Computed values

rocksalt magnesium monoxide, $\mathrm{Co_{Mg}}$ defect, minimum-energy configuration at every charge state; HSEsol (remark: the supercell may bias an open shell's anisotropy; not checked against measurements); slope of the formation energy with tensile biaxial strain in the (001) plane (charge -1, Fermi level at the valence band top): -44 meV/%; slope of the formation energy with tensile strain under uniaxial stress along [110] (charge -1, Fermi level at the valence band top): -21 meV/%
indium gallium zinc oxide (space group #10), ($\mathrm{Sn_{In}}$ + $\mathrm{V_{In}}$) complex, no cation disorder, lowest-energy defect geometry at each charge; DD-r2SCAN (remark: the supercell may bias an open shell's anisotropy; not checked against measurements); slope of the formation energy with tensile biaxial strain in the (001) plane (charge -1, Fermi level at the valence band top): 69 meV/%; slope of the formation energy with tensile strain under uniaxial stress along [100] (charge -1, Fermi level at the valence band top): 31 meV/%
α-Al2O3 (space group R-3c), Co on Al's site, in its lowest form at each charge; DD-r2SCAN (remark: the supercell may bias an open shell's anisotropy; not checked against measurements); slope of the formation energy with tensile biaxial strain in the (001) plane (charge +1, Fermi level at the valence band top): 80 meV/%; slope of the formation energy with tensile strain under uniaxial stress along [100] (charge +1, Fermi level at the valence band top): 28 meV/%
monoclinic HfO$_{2}$, Tc dopant on a Hf site, minimum-energy configuration at every charge state; r2SCAN (remark: the supercell may bias an open shell's anisotropy; not checked against measurements); slope of the formation energy with tensile biaxial strain in the (001) plane (charge 0): 73 meV/%; slope of the formation energy with tensile strain under uniaxial stress along [100] (charge 0): -3 meV/%
β-trisilicon tetranitride, $\mathrm{Mg_{Si}}$ defect, minimum-energy configuration at every charge state; DD-r2SCAN (remark: the supercell may bias an open shell's anisotropy; not checked against measurements); slope of the formation energy with tensile biaxial strain in the (001) plane (charge 0): -278 meV/%; slope of the formation energy with tensile strain under uniaxial stress along [100] (charge 0, minimum over orientations): -169 meV/%; slope of the formation energy with tensile strain under uniaxial stress along [100] (charge 0, maximum over orientations): -7 meV/%
quartz (silicon(IV) oxide) (space group #154), $\mathrm{Pd_{Si}}$ defect, minimum-energy configuration at every charge state; r2SCAN (remark: the spin is unsure; the supercell may bias an open shell's anisotropy; not checked against measurements); slope of the formation energy with tensile biaxial strain in the (001) plane (charge 0): 31 meV/%; slope of the formation energy with tensile strain under uniaxial stress along [100] (charge 0, minimum over orientations): -22 meV/%; slope of the formation energy with tensile strain under uniaxial stress along [100] (charge 0, maximum over orientations): 32 meV/%
bixbyite In2O3 (space group Ia-3), vanadium (V, which isn't a vacancy) on In's site, in its lowest form at each charge; DD-r2SCAN (remark: the supercell may bias an open shell's anisotropy; not checked against measurements); slope of the formation energy with tensile biaxial strain in the (001) plane (charge +1, Fermi level at the valence band top, minimum over orientations): 79 meV/%; slope of the formation energy with tensile biaxial strain in the (001) plane (charge +1, Fermi level at the valence band top, maximum over orientations): 108 meV/%; slope of the formation energy with tensile strain under uniaxial stress along [110] (charge +1, Fermi level at the valence band top, minimum over orientations): 17 meV/%; slope of the formation energy with tensile strain under uniaxial stress along [110] (charge +1, Fermi level at the valence band top, maximum over orientations): 37 meV/%
monoclinic ZrO2 (space group P21/c), Li on Zr's site, in its lowest form at each charge; r2SCAN (remark: a doubtful state; the supercell may bias an open shell's anisotropy; not checked against measurements); slope of the formation energy with tensile biaxial strain in the (001) plane (charge 0): -13 meV/%; slope of the formation energy with tensile strain under uniaxial stress along [100] (charge 0): -77 meV/%